DFT results

crystal	space group	system	functional	remark	result
TiNbRu$_{2}$	P4/mmm	-	DFT (PBE)	without LO-TO splitting	top optical phonon 289 cm-1
Cd3ZnBr8	-	sheet	DFT-LDA	-	mean distance to the nearest neighbour 2.661 Å; height between the outermost atoms 3.203 Å; lattice constant a 3.833 Å; lattice constant b 13.34 Å; mean distance from the Br site to its 3 nearest neighbours 2.693 Å